First-principles data

An O atom (bonded to 2 In and 1 Zn at 2.00 to 2.05 Å) in amorphous In-Ga-Zn oxide (In:Ga:Zn = 5:1:3) (defect-free, quenched sample 2) was studied in HSE06 on r²SCAN geometries (remark: such values missed their lab check; a learned potential made the glass; the sign means little, as η is near 1), where its ¹⁷O quadrupole coupling C_Q (eQV_zz/h) equals -4.04 MHz.